compound & space group & theory & electron density of states mass [m_e] & effective density of conduction states at 300 K [per cm³] & distance to the next conduction band [eV] & hole mass [m_e] & hole density of states mass [m_e] & effective density of valence states at 300 K [per cm³] \\
\hline
CaBiVO5 & Pbca & r2SCAN & 7.4 & 5e+20 & 0.00 & 6.8 & 8.5 & 6.2e+20 \\